First-principles data

When Mo on Ti's site in rutile TiO2 (P42/mnm) (charge 0, spin 1, about C2h symmetry, nucleus: Ti with 6 O at 1.93 to 1.98 Å, 3.58 Å from the atom with the most spin, mean of 2 alike) is calculated with DD-PBE0 on HSE06 geometries (remark: hardly checked against measurements for such a metal), the A_iso(⁴⁷Ti) is -1.12 MHz and the ⁴⁷Ti anisotropic hyperfine coupling b (A∥ = a + 2b) is -0.33 MHz.

We ran HSE06 hybrid DFT on the Tc_Ti defect in tetragonal SrTiO3 (I4/mcm, tetragonal) (charge -1, spin 1, about C2h symmetry, nucleus: Ti with 6 O at 1.92 to 1.99 Å, 3.9 Å from the atom with the most spin, mean of 2 alike) (remark: hardly checked against measurements for such a metal; some of the distortion may be the host's own) and found that its A_iso(⁴⁷Ti) is 1.28 MHz and its ⁴⁷Ti anisotropic hyperfine coupling b (A∥ = a + 2b) is -0.14 MHz.

When a nearest-neighbor B_Mg–Ti_Mg pair in B1 MgO (charge 0, spin 3/2, about C1 symmetry, nucleus: Ti with 6 O at 2.08 to 2.26 Å, part of the defect and with the most spin) is calculated with PBEsol on HSE06 geometries (remark: transition-metal guests' couplings missed their lab check; a state with opposed spins is lower; the ground state is unsure; much of the isotropic part may be the PAW potential's error; the orbital term is left out, and may be large), the A_iso(⁴⁷Ti) is 19.0 MHz.